[r2SCAN+rVV10] Cm AlGa3N4(010) [wurtzite (11-20)] on Pnnm RuSb2(010): work of separation = 0.956 J/m², shortest distance across = 2.10 Å, interface dipole = -0.245 eV
[r2SCAN+rVV10] I4/mmm Bi2O2Se(101) on F-43m GaSb(100), coincidence cell 2: work of separation = 0.826 J/m², shortest distance across = 1.83 Å, interface dipole = -0.775 eV